CdI2-type HfSe2, Sb_Hf defect, substitution level 1/9 by LDA (remark: doubtful: it includes the strain energy of another functional's geometry) -> substitution energy 3.90 eV
Ge1 Sb2 Te4 (space group #160), Ti_Sb defect (site 1 of 2), substitution level 1/8 by SOGGA11 (remark: doubtful: it includes the strain energy of another functional's geometry) -> substitution energy -1.28 eV
β-InSe, Al_In defect, substitution level 1/16 by SevenNet-l3i5+D3(BJ) (machine-learned potential) -> substitution energy -0.30 eV
W2SSe3 (space group Pmm2), As substituting for Se (site 1 of 3), 1 in 12 by rVV10 -> substitution energy 1.48 eV
Nb3B2 (space group P4/mbm), In substituting for Nb (6-fold site), 1 in 18 by vdW-DF3-opt2 -> substitution energy 4.07 eV
barium magnesium silicide (BaMg2Si2) (space group #139), K_Ba defect, substitution level 1/5 by OFR2 (remark: doubtful: it includes the strain energy of another functional's geometry) -> substitution energy 1.31 eV
zirconium tantalum antimonide (Zr5TaSb2) (space group #15), Pb_Sb defect, substitution level 1/8 by r2SCAN+SOC (remark: doubtful: it includes the strain energy of another functional's geometry) -> substitution energy 1.16 eV
2H-MoTe2, vanadium at the Mo position, substitution level 1/8 by HSE06 (remark: doubtful: it includes the strain energy of another functional's geometry) -> substitution energy 0.04 eV
barium hafnium iron oxide (Ba2HfFeO6) (space group #225), Cl_O defect, substitution level 1/18 by HSE06 (remark: doubtful: it includes the strain energy of another functional's geometry) -> substitution energy -0.41 eV
Hf2 S4 Se2 Ta1 (space group #2), Cl_Se defect, substitution level 1/8 by HSE06+D3(BJ) -> substitution energy -0.85 eV
Heusler MnRu2Ga (space group Fm-3m), In substituting for Ga, 1 in 8 by GGA-PBEsol (remark: not the ground state) -> substitution energy 1.52 eV
intermetallic Zr3In2Al (space group #123), Tl_Al defect, substitution level 1/4 by LDA (remark: doubtful: it includes the strain energy of another functional's geometry) -> substitution energy 0.69 eV